Calculated properties

| formula | theory | E − E_VBM of the first defect level [eV] | depth of the last level below the bottom of the conduction band [eV] | log10 of the dark current density [A/cm²] |
|---|---|---|---|---|
| Te–Ga in Si (thickness 7 µm, doping 1.5E15 cm-3) | VASP (PBE, one k-point) | 0.836 | 0.318 | -19.6 |
| 2 µm silicon layer with oxygen impurities and a doping concentration of 1.2×10^15 cm^-3 | VASP (PBE, full mesh) | 0.900 | 0.254 | -19.7 |